Calculated properties

[r2SCAN+rVV10 shifted to the HSE06 gap] MnGa₂Te₃S (P1, triclinic): refractive index at 589 nm (at 50° from c) = 3.02, refractive index at 589 nm (at 46° from b) = 3.15, refractive index at 589 nm (at 48° from c) = 3.21
[r2SCAN+rVV10 shifted to the HSE06 gap] RbAuBr₆ (P1̄, triclinic): refractive index at 589 nm (at 41° from a) = 2.40, refractive index at 589 nm (at 38° from b) = 2.43, refractive index at 589 nm (at 44° from c) = 2.76
[r2SCAN shifted to the HSE06 gap] K₂Ca₂WO₆ (C2/m, monoclinic): refractive index at 589 nm (nearly perpendicular to the ab plane) = 1.83, refractive index at 589 nm (at 6° from a) = 1.89, refractive index at 589 nm (along b) = 1.90
[r2SCAN+rVV10 shifted to the HSE06 gap] C12H18O4 (P-1): refractive index at 589 nm (at 36° from a) = 1.58, refractive index at 589 nm (at 45° from b) = 1.60, refractive index at 589 nm (at 48° from b) = 1.63
[r2SCAN+rVV10 shifted to the HSE06 gap] Y₄OsBr₄ (C2/c, monoclinic): refractive index at 589 nm (along b) = 3.17, refractive index at 589 nm (nearly perpendicular to the bc plane) = 3.37, refractive index at 589 nm (at 5° from c) = 4.26
[r2SCAN+rVV10 shifted to the HSE06 gap] K2ZnSiSe4 (Fddd): refractive index at 589 nm (along a) = 2.30, refractive index at 589 nm (along b) = 2.17, refractive index at 589 nm (along c) = 2.20
[r2SCAN+U shifted to the HSE06 gap] CsMnPO₃F₃ (P2₁, monoclinic): refractive index at 589 nm (at 32° from a) = 1.58, refractive index at 589 nm (along b) = 1.61, refractive index at 589 nm (at 42° from c) = 1.63
[r2SCAN+rVV10 shifted to the HSE06 gap] C₁₂H₉N₃O₂S (P1̄, triclinic): refractive index at 589 nm (at 25° from a) = 1.72, refractive index at 589 nm (nearly perpendicular to the ab plane) = 2.01, refractive index at 589 nm (at 42° from b) = 2.12
[r2SCAN+rVV10 shifted to the HSE06 gap] C₁₀H₉Cl₂HgN₃ (P1̄, triclinic): refractive index at 589 nm (at 34° from a) = 1.69, refractive index at 589 nm (at 11° from b) = 1.99, refractive index at 589 nm (at 34° from c) = 2.21
[r2SCAN+rVV10 shifted to the HSE06 gap] C₁₁H₆Cl₂FN (P1̄, triclinic): refractive index at 589 nm (at 10° from a) = 1.61, refractive index at 589 nm (nearly perpendicular to the ab plane) = 1.96, refractive index at 589 nm (at 11° from b) = 2.08
[r2SCAN+U+rVV10 shifted to the HSE06 gap] CuFeCl₅ (P1̄, triclinic): refractive index at 589 nm (at 32° from a) = 1.97, refractive index at 589 nm (at 44° from b) = 2.15, refractive index at 589 nm (at 7° from c) = 2.48
[r2SCAN shifted to the HSE06 gap + SOC] CsK₂TlI₄ (P2/m, monoclinic): refractive index at 589 nm (nearly perpendicular to the bc plane) = 1.94, refractive index at 589 nm (along b) = 1.95, refractive index at 589 nm (at 8° from c) = 1.96
[r2SCAN shifted to the HSE06 gap] CmSF (P4/nmm): refractive index at 589 nm (across c) = 2.60, refractive index at 589 nm (along c) = 2.37
[r2SCAN+rVV10 shifted to the HSE06 gap] KInP₂S₇ (C2, monoclinic): refractive index at 589 nm (perpendicular to the ab plane) = 2.30, refractive index at 589 nm (along b) = 2.35, refractive index at 589 nm (along a) = 2.38
[r2SCAN shifted to the HSE06 gap + SOC] PbYF₅ (C2/c, monoclinic): refractive index at 589 nm (at 41° from a) = 1.73, refractive index at 589 nm (along b) = 1.74, refractive index at 589 nm (at 44° from c) = 1.75
[r2SCAN+U shifted to the HSE06 gap] NaAgFeF6 (P42nm): refractive index at 589 nm (across c) = 2.08, refractive index at 589 nm (along c) = 1.76
[r2SCAN+rVV10 shifted to the HSE06 gap] Na₄Y₃UTe₈ (R3̄m, rhombohedral): refractive index at 589 nm (across c) = 2.60, refractive index at 589 nm (along c) = 2.50
[r2SCAN shifted to the HSE06 gap] ordered Ge₀.₃₁₂₅Si₀.₆₈₇₅ (Cm, monoclinic): refractive index at 589 nm (along b) = 3.97, refractive index at 589 nm (perpendicular to the ab plane) = 3.97, refractive index at 589 nm (along a) = 4.00
[r2SCAN+rVV10 shifted to the HSE06 gap] Cs4AuSF (I4mm): refractive index at 589 nm (across c) = 2.06, refractive index at 589 nm (along c) = 2.10
[r2SCAN+U shifted to the HSE06 gap] rhombohedral Co₃B₇O₁₃Cl boracite: refractive index at 589 nm (across c) = 1.76, refractive index at 589 nm (along c) = 1.74
[r2SCAN+rVV10 shifted to the HSE06 gap] hexagonal LiAl₂(OH)₆Cl: refractive index at 589 nm (across c) = 1.53, refractive index at 589 nm (along c) = 1.58
[r2SCAN shifted to the HSE06 gap] CsNpPuO₆ (C2/m, monoclinic): refractive index at 589 nm (at 25° from c) = 2.12, refractive index at 589 nm (at 10° from a) = 2.24, refractive index at 589 nm (along b) = 2.39
[r2SCAN+rVV10 shifted to the HSE06 gap] Tl2CdBr2Cl2 (Ama2): refractive index at 589 nm (along a) = 2.13, refractive index at 589 nm (along b) = 2.09, refractive index at 589 nm (along c) = 2.11
[r2SCAN+U+rVV10 shifted to the HSE06 gap] CsCo₂PdBr₈ (R3̄, rhombohedral): refractive index at 589 nm (across c) = 2.54, refractive index at 589 nm (along c) = 2.22
[r2SCAN shifted to the HSE06 gap] CsGaMo₂O₈ (P3̄m1, trigonal): refractive index at 589 nm (across c) = 1.84, refractive index at 589 nm (along c) = 1.86
[r2SCAN shifted to the HSE06 gap] double perovskite Sr₂HoNbO₆: refractive index at 589 nm (nearly perpendicular to the ab plane) = 2.05, refractive index at 589 nm (along b) = 2.05, refractive index at 589 nm (at 10° from a) = 2.06
[r2SCAN shifted to the HSE06 gap] Li₄CaB₁₀O₁₆(OH)₄ (Pnc2, orthorhombic): refractive index at 589 nm (along a) = 1.59, refractive index at 589 nm (along b) = 1.60, refractive index at 589 nm (along c) = 1.57
[r2SCAN shifted to the HSE06 gap] Ag₂Hg₇P₈Br₆ (C2/m, monoclinic): refractive index at 589 nm (at 14° from c) = 2.89, refractive index at 589 nm (at 25° from a) = 3.04, refractive index at 589 nm (along b) = 3.20
[r2SCAN shifted to the HSE06 gap] Rb₃Li₂GaMo₄O₁₆ (I4̄2d, tetragonal): refractive index at 589 nm (across c) = 1.89, refractive index at 589 nm (along c) = 1.82
[r2SCAN+U shifted to the HSE06 gap] AgMnIrCl6 (P-31c): refractive index at 589 nm (across c) = 2.12, refractive index at 589 nm (along c) = 2.11
[r2SCAN+rVV10 shifted to the HSE06 gap] RbAgS (Cmcm, orthorhombic): refractive index at 589 nm (along a) = 2.01, refractive index at 589 nm (along b) = 2.25, refractive index at 589 nm (along c) = 2.28
[r2SCAN+rVV10 shifted to the HSE06 gap] RbPu₂Cl₇ (Cmmm, orthorhombic): refractive index at 589 nm (along a) = 1.71, refractive index at 589 nm (along b) = 1.73, refractive index at 589 nm (along c) = 1.70 [lab value: RbPu2Cl7 (phase not stated): refractive index 1.8 (at 589 nm)]